Substitutional Nb on the Hf site (NbHf) (6-fold site) in Ti2Ni-type Hf2Rh (1-in-16 replacement) was studied in MACE-MPA-0 (machine-learned potential), where its substitution energy equals 0.6 eV. Within GGA-PBEsol, substitutional Sn on the Mg site (SnMg) (next to 3 Mg, 3 Pd and 1 Zn) in Mg6Pd2Zn [P-3m1] (1-in-24 replacement) is found to have a substitution energy of -0.3 eV. Substitutional Cr on the vanadium site (Cr_V) in O4V2Zn [I4_1/amd] (1-in-8 replacement) was studied in HSE (remark: doubtful: it includes the strain energy of another functional's geometry), where its substitution energy equals 1.0 eV. Within HSE, substitutional O on the N site (ON) in GaN2PZr4 [P-6m2] (1-in-8 replacement) is found to have a substitution energy of -0.9 eV. Within r²SCAN, substitutional Si on the P site (SiP) in AgPS4Zn [I-4] (1-in-5 replacement) is found to have a substitution energy of -0.4 eV. Substitutional Se on the S site (SeS) in InKS [Cmcm] (1-in-12 replacement) was studied in HSE (remark: doubtful: it includes the strain energy of another functional's geometry), where its substitution energy equals 0.1 eV. Within GGA-PBEsol, Na substituting for Sr (8-fold site) in β-Sr2SiO4 [P21/c] (1 in 8) is found to have a substitution energy of 4.8 eV. Ni substituting for Rh in RhPt2 [I4/mmm] (1 in 9) was studied in SevenNet-0 (machine-learned potential), where its substitution energy equals -0.2 eV. Within WC, substitutional Ga on the Al site (GaAl) in AlCaCu [P31m] (1-in-9 replacement) (remark: doubtful: it includes the strain energy of another functional's geometry) is found to have a substitution energy of -0.2 eV. Within r²SCAN, substitutional Sb on the Se site (SbSe) in MgPb2S2Se [P3m1] (1-in-4 replacement) is found to have a substitution energy of 2.7 eV. Substitutional Rh on the Al site (RhAl) in purple gold (AuAl2) (1-in-32 replacement) was studied in BEEF-vdW (remark: doubtful: it includes the strain energy of another functional's geometry), where its substitution energy equals 0.6 eV. Within PET-MAD-S 1.6 (machine-learned potential), substitutional As on the Te site (AsTe) (next to 4 Cd) in Cd3HgSeTe3 [P3m1] (1-in-12 replacement) is found to have a substitution energy of 1.3 eV. Within r²SCAN+D3(BJ), Zn substituting for Ag in PtAg3 [Pm-3m] (1 in 24) is found to have a substitution energy of -0.8 eV. Within GGA-PBEsol, substitutional Cs on the K site (CsK) in GaHK [C2/m] (1-in-24 replacement) is found to have a substitution energy of 0.1 eV. As substituting for Te (site 1 of 3) in Ba2AlTe4 [P21/m] (1 in 16) was studied in r²SCAN+SOC (remark: doubtful: it includes the strain energy of another functional's geometry), where its substitution energy equals 1.9 eV. Substitutional Mo on the Cr site (MoCr) in C3Cr2La2 [C2/m] (1-in-8 replacement) was studied in vdW-DF-cx (remark: doubtful: it includes the strain energy of another functional's geometry), where its substitution energy equals 0.1 eV. Within vdW-DF-cx, Ca substituting for Mg in Mg2NiCu3 [R-3m] (1 in 8) (remark: doubtful: it includes the strain energy of another functional's geometry) is found to have a substitution energy of -0.1 eV. Within HSE, substitutional Bi on the Se site (BiSe) (next to 6 Pb) in Pb4S3Se2Sn [Cm] (1-in-6 replacement) is found to have a substitution energy of 2.4 eV. Within GGA-PBEsol, substitutional Nb on the Se site (NbSe) in MgSeO4 (magnesium selenate) [I-4] (1-in-8 replacement) is found to have a substitution energy of -3.9 eV. Within r²SCAN, substitutional Ti on the Ga site (TiGa) in wurtz-stannite AgCd2GaS4 (1-in-4 replacement) is found to have a substitution energy of -0.9 eV. Substitutional Ga on the B site (GaB) (site 4 of 4) in B4Nb3Ti [Pmm2] (1-in-16 replacement) was studied in r²SCAN+SOC (remark: doubtful: it includes the strain energy of another functional's geometry), where its substitution energy equals 2.2 eV. Si substituting for Sb (site 2 of 3) in Y6Sb5Se [C2/m] (1 in 15) was studied in r²SCAN+SOC (remark: doubtful: it includes the strain energy of another functional's geometry), where its substitution energy equals 1.1 eV. Within GGA-PBEsol, Hg substituting for Al in In2GaAl2As5 [I-4m2] (1 in 6) (remark: doubtful: it relaxed to a cell whose proportions differ from the given one's by over 8%) is found to have a substitution energy of 1.7 eV. Substitutional Hf on the Nb site (HfNb) in CuNbRu [I4mm] (1-in-9 replacement) was studied in rev-vdW-DF2 (remark: doubtful: it includes the strain energy of another functional's geometry), where its substitution energy equals -0.9 eV. Within r²SCAN, substitutional Re on the Mo site (Re_Mo) in MoRuTaV [P4mm] (1-in-8 replacement) is found to have a substitution energy of -0.5 eV. Within GGA-PBEsol, substitutional Co on the Si site (CoSi) in α-iron disilicide (1-in-16 replacement) is found to have a substitution energy of 0.9 eV. Within r²SCAN, substitutional Nb on the Zr site (NbZr) in AsAuZr4 [P4/mcc] (1-in-16 replacement) is found to have a substitution energy of 0.8 eV. As substituting for Sb (next to 3 Hf and 2 Mo) in HfMoSb4 [Cm] (1 in 32) was studied in r²SCAN, where its substitution energy equals -0.3 eV. Within r²SCAN, substitutional Si on the vanadium site (Si_V) in D022 vanadium trialuminide (1-in-9 replacement) is found to have a substitution energy of 3.6 eV. Substitutional Sn on the Si site (SnSi) in Mn2Ni3Si [P6_3/mmc] (1-in-6 replacement) was studied in r²SCAN, where its substitution energy equals 1.8 eV. Substitutional La on the Sr site (LaSr) (9-fold site) in orthorhombic strontium digermanide (1-in-8 replacement) was studied in TM (remark: doubtful: it includes the strain energy of another functional's geometry), where its substitution energy equals -0.2 eV. Ca substituting for Ba in Ba3GeO5 [P-43m] (1 in 12) was studied in PET-OMat-S (machine-learned potential), where its substitution energy equals -0.1 eV.